DFT results

With SCAN+rVV10, we obtain for Nb₂Se₄Ta₃ (space group Cm, #8) (remark: doubtful: it includes the strain energy of another functional's geometry) an energy of mixing from Nb5Se4 and Ta5Se4 in the I4/m structure of 17.86 meV/atom.